- α-cristobalite SiO2(101) with 4.9 single silanols per nm², band of the O-H stretch of hydrogen-bonded OH bonded to Hf and Si (one mode per cell) at the reacting site before the step O-HfCl3* + glycol → O-HfCl2(OCH2CH2OH)* + HCl (earlier: HfCl4 binds at O-H and loses Cl as HCl), 1.6 nm² cell: rev-vdW-DF2 (remark: not checked against measurements) surface-normal component of the infrared intensity per cell 0.4 km/mol